Within PBEsol, Ag3Cu3Sn2 [Pm] is found to have a density of states within about 0.2 eV of the Fermi level of 0.252 states/eV per atom.